Simulation summary

AgCuZn2 (I-4m2, #119), (100) surface plane, 7.4 Å slab | LDA | mean density of states in a window of roughly ±0.2 eV centred on EF: 0.291 states/eV per atom
ZrNiCuAl (P-6m2, #187), (11-20) surface plane, 8.3 Å slab | optPBE-vdW | mean density of states in a window of roughly ±0.2 eV centred on EF: 0.843 states/eV per atom
Y3PTe2, (10-10) film, approximately 11 Å thick, indexed in the ordered unit cell, with S on the outermost Te sites | r²SCAN | mean density of states in a window of roughly ±0.2 eV centred on EF: 0.497 states/eV per atom
Pd3ZnIn2 (P4/mmm), (101) surface, 6.0 Å film | HSE06 | mean density of states in a window of roughly ±0.2 eV centred on EF: 0.378 states/eV per atom
Sc2PdCu (P4/mmm), (110) surface, 4.6 Å film | PBEsol | mean density of states in a window of roughly ±0.2 eV centred on EF: 0.911 states/eV per atom
MgTi2Pt2 (P4/mbm) | optB88-vdW | mean density of states in a window of roughly ±0.2 eV centred on EF: 0.582 states/eV per atom
Ti5In4Ga (P4/mmm, #123), (110) surface plane, 6.2 Å slab | PBEsol | mean density of states in a window of roughly ±0.2 eV centred on EF: 1.394 states/eV per atom
Sc6Ga2N (Fm-3m) | HSEsol | mean density of states in a window of roughly ±0.2 eV centred on EF: 0.755 states/eV per atom
FeRhCu2 (I-4m2, #119) | r²SCAN | mean density of states in a window of roughly ±0.2 eV centred on EF: 0.479 states/eV per atom | mean Fermi velocity ⟨vF⟩: 4.506 10⁵ m/s | DOS spin polarization near EF: -38.01 % | largest single-site spin moment (m_max): 3.304 μ_B
MoCo3Al2 (P4/mmm, #123), (110) surface plane, 5.8 Å slab | PBEsol | mean density of states in a window of roughly ±0.2 eV centred on EF: 1.014 states/eV per atom
Ag5Cu4 (P-3m1, #164) | r²SCAN+SOC | mean density of states in a window of roughly ±0.2 eV centred on EF: 0.269 states/eV per atom
MgZrPd2 (P4/mmm, #123), (110) surface plane, 6.8 Å slab | mBEEF | mean density of states in a window of roughly ±0.2 eV centred on EF: 0.486 states/eV per atom
In5PAs4 (I4/mmm, #139) | WC | mean density of states in a window of roughly ±0.2 eV centred on EF: 0.553 states/eV per atom
Cu8Sn (I4/mmm, #139), (001) surface plane, 5.6 Å slab | r²SCAN | mean density of states in a window of roughly ±0.2 eV centred on EF: 0.358 states/eV per atom
ZrNi2Si2 (I4/mmm, #139), (100) surface plane, 5.6 Å slab | vdW-DF-cx | mean density of states in a window of roughly ±0.2 eV centred on EF: 0.803 states/eV per atom
IrNi5Zn4 (P4/mmm), (101) surface, 7.8 Å film | r²SCAN | mean density of states in a window of roughly ±0.2 eV centred on EF: 0.753 states/eV per atom
Ti3PdAl2 (Cmmm, #65) | LDA | mean density of states in a window of roughly ±0.2 eV centred on EF: 0.927 states/eV per atom
CaMgAuAl (C2/m, #12) | PBEsol | mean density of states in a window of roughly ±0.2 eV centred on EF: 0.439 states/eV per atom
Sc2SnO2 (I4/mmm, #139), (100) surface plane, 3.6 Å slab | rVV10 | mean density of states in a window of roughly ±0.2 eV centred on EF: 0.799 states/eV per atom
Sc6As2S (C2/m), (010) surface, 5.6 Å film | BEEF-vdW | mean density of states in a window of roughly ±0.2 eV centred on EF: 1.252 states/eV per atom
α-WB, (100) surface plane, 6.2 Å slab | r²SCAN+SOC | mean density of states in a window of roughly ±0.2 eV centred on EF: 0.493 states/eV per atom
Mg3In2Ga, (010) film, thickness ≈ 14 Å, indexed as {110} in the underlying tetragonal cell, Pb substituted for the outermost Ga | HSE06 (remark: doubtful) | mean density of states in a window of roughly ±0.2 eV centred on EF: 0.399 states/eV per atom
Sc4AsSe3 (I4/mmm, #139), (100) surface plane, 5.4 Å slab | r²SCAN (remark: doubtful) | mean density of states in a window of roughly ±0.2 eV centred on EF: 0.558 states/eV per atom
Ti3Zn2N (P4132), (001) surface, 8.4 Å film | PBEsol | mean density of states in a window of roughly ±0.2 eV centred on EF: 1.015 states/eV per atom
Ta5Sn (Cmmm, #65), (010) surface plane, 20.5 Å slab | HSE06 | mean density of states in a window of roughly ±0.2 eV centred on EF: 0.560 states/eV per atom
Sc2Co2Si (Immm, #71), (100) surface plane, 5.6 Å slab | TM | mean density of states in a window of roughly ±0.2 eV centred on EF: 0.870 states/eV per atom
Cs2NbCl4I2 (I4/mmm, #139), (100) surface plane, 7.7 Å slab | HSE06 | mean density of states in a window of roughly ±0.2 eV centred on EF: 0.592 states/eV per atom
Ca3NiAl3Si2 (P-62m, #189) | r²SCAN+rVV10 (remark: doubtful) | mean density of states in a window of roughly ±0.2 eV centred on EF: 0.430 states/eV per atom
Hf2Ti3Ge4 (P21/c, #14), (010) surface plane, 13.7 Å slab | HSE06 | mean density of states in a window of roughly ±0.2 eV centred on EF: 0.495 states/eV per atom
Hf5In (P4/mmm), (110) surface, 8.8 Å film | PBEsol | mean density of states in a window of roughly ±0.2 eV centred on EF: 1.244 states/eV per atom
Sr4RhPt (C2/c, #15), (001) surface plane, 11.1 Å slab | WC | mean density of states in a window of roughly ±0.2 eV centred on EF: 0.467 states/eV per atom
Fe3N2 (Pnma, #62), (001) surface plane, 22.0 Å slab | MGGAC | mean density of states in a window of roughly ±0.2 eV centred on EF: 0.447 states/eV per atom | DOS spin polarization near EF: -38.53 % | largest single-site spin moment (m_max): 3.418 μ_B